DFT results

When Ac2PBr (R-3m) is calculated with r2SCAN, the net moment is 0.00 μB/atom.

We ran r²SCAN+D4 on GaF (P4/nmm) and found that its net moment is 0.00 μB/atom.

We ran r²SCAN+rVV10 on InCl3 (P6_3/mcm) and found that its net moment is 0.00 μB/atom.

We ran r²SCAN+rVV10 on Na3TaO4 (C2/c) and found that its net moment is 0.00 μB/atom.

When AgBI4 (I-4) is calculated with r²SCAN+rVV10, the net moment is 0.00 μB/atom.

When GeI2 (R-3m) is calculated with r²SCAN+D4, the net moment is 0.00 μB/atom.

We ran r2SCAN on RaPd2Bi2 (P4/nmm) and found that its net moment is 0.00 μB/atom.

We ran r²SCAN+rVV10 on LaTcN2 (P4/mmm) (remark: the magnetic order is undecided) and found that its net moment is 0.00 μB/atom.